Compound; Space group; experimental value; Method; Result
ZrPdCuSi2; I-4m2; -; r²SCAN; "Fermi-level DOS projected onto Zr 4d orbitals (per eV per Zr atom) 0.69; Fermi-level DOS projected onto Pd 4d orbitals (per eV per Pd atom) 0.14; Fermi-level DOS projected onto Cu 3d orbitals (per eV per Cu atom) 0.070; Fermi-level DOS projected onto Si 3p orbitals (per eV per Si atom) 0.14"
wurtzite cadmium(II) selenide; P6_3mc, no. 186; electron mass = 0.13 m_e (mean value); r2SCAN+rVV10; m_e* 0.11 m_e